Q: What does r2SCAN+SOC give for the (100) surface of Zr2Nb (space group P4/nmm) (8.3 Å film) (remark: doubtful: it includes the strain energy of another functional's geometry)?
A: The E_surf is 1.83 J m⁻².